Simulation summary

With r2SCAN+rVV10, we obtain for α-oxalic acid (C2H2O4) an average electron effective mass of 2.00 m_e. With r2SCAN+rVV10, we obtain for Ag2HgSeCl2 (Cmc21) an average electron effective mass of 0.33 m_e. Calculations on Tl2SiS3 (P-1) with r2SCAN+rVV10 yield an average electron effective mass of 0.56 m_e. With DFT (r2SCAN), we obtain for monoclinic Pd4Sr7O15 (No. 7) an average electron effective mass of 6.20 m_e. With r2SCAN+rVV10, we obtain for triclinic C10H12ClNO3S (No. 2) an average electron effective mass of 4.70 m_e. With DFT (r2SCAN), we obtain for tetragonal AgYF4 (No. 123) an average electron effective mass of 0.58 m_e. With DFT (r2SCAN), we obtain for tetragonal TbLaLi2O2Se2 (No. 99) an average electron effective mass of 1.20 m_e. Calculations on monoclinic InZnNaF4 (No. 11) with DFT (r2SCAN) yield an average electron effective mass of 0.87 m_e.